compound & symmetry & system & theory & result \\
\hline
hexagonal Sb2Te & - & (01-13) surface & r2SCAN+rVV10 & surface energy 0.46 J/m2 \\
SrAg2O2 (strontium silver oxide) & #141 & - & harmonic phonons in HSE06 (as a correction to r2SCAN's) & highest phonon at Γ without the LO shift by HSE06 540 cm⁻¹; most imaginary phonon (negative, or 0 if there is none) by HSE06 -120 cm⁻¹; lowest optical phonon at Γ (negative if imaginary) by HSE06 -68 cm⁻¹; lowest frequency by HSE06 among the waves that double the primitive cell (negative if imaginary) -120.1 cm⁻¹; top of the phonon spectrum by HSE06 594 cm⁻¹ \\
delafossite AgFeO2 & #166 & - & r2SCAN+U & shear modulus 41 GPa; Young's modulus 112 GPa \\
K2ZnSnTe4 (potassium zinc tin telluride) & #121 & - & r2SCAN+rVV10 & lattice thermal conductivity in its best direction at 300 K by the Boltzmann equation in r2SCAN 2.57 W/(m K) \\
chalcopyrite MgSnAs2 & I-42d & - & QSGW & calculated band gap 1.69 eV \\
TiMoN2 (titanium molybdenum nitride) & #59 & - & time-dependent r2SCAN & main peak of electron energy loss by TDDFT 27.2 eV \\
Cs2MnTe2 & Ibam & - & Boltzmann equation in r2SCAN & share of the lattice thermal conductivity that is tunnelling between modes at 300 K by the Boltzmann equation in r2SCAN 11.80 %; mean width of the phonons, as a share of their frequency, at 300 K by the Boltzmann equation in r2SCAN 3.25 % \\
CaGaGe (calcium gallium germanide) & #156 & - & r²SCAN & resistivity at 300 K of a square wire 8 nm wide in r2SCAN, with any correction for spin-orbit coupling 102.4 μΩ cm; Drude lifetime of the electrons at 300 K in r2SCAN, with any correction for spin-orbit coupling 3.5 fs; phonon-limited resistivity at 77 K by Ziman's formula in r2SCAN, with any correction for spin-orbit coupling 17.98 μΩ cm; plasma energy in r2SCAN, with any correction for spin-orbit coupling 4.14 eV; rise of the phonon-limited resistivity with temperature at 300 K in r2SCAN, with any correction for spin-orbit coupling 0.343 % per K; ratio of the highest to the lowest resistivity by direction 1.19 \\
CsSbS2 & #14 & - & Boltzmann equation in r2SCAN+rVV10 & mean width of the phonons, as a share of their frequency, at 300 K by the Boltzmann equation in r2SCAN 8.97 % \\
InZr3N2 & P63/mmc & - & r²SCAN & density 7.39 g/cm³; energy above competing phases 26 meV/atom; cohesive energy 6.28 eV/atom; states at Fermi level 0.48 per eV per atom \\
Y2BiSe (yttrium bismuth selenide) & #166 & - & r2SCAN+rVV10 & magnetic moment 0.00 μB/atom \\
Sc2In4O9 (scandium indium oxide) & #165 & - & HSE & calculated band gap 4.06 eV \\